DFT results

With transition-state theory on HSE06-D3(BJ)//r²SCAN+rVV10 (no better than guessing on published processes), we obtain for the initial uptake of AsH3 with no inhibitor on bare Si(100), with buckled dimers (p(2×2)) versus dried amorphous SiO2, with strained, exposed Si and 1.4 free OH per nm² (P_prec = 10 Pa) (remark: r2SCAN+rVV10 missed its lab check on sticking probabilities; first steps on ideal surfaces, not a film's selectivity; one patch of a glass that a learned potential made; the limits are for a further step that takes 1 s or no time; the slab has a lower form; this approach missed its lab check on selectivity) a lower bound of the base-10 logarithm of the relative uptake rate on bare silicon versus dried SiO₂ at 600 °C of 4.1 and a log10 relative uptake rate on bare Si vs. dried SiO₂ at 600 °C (upper limit) of 8.0.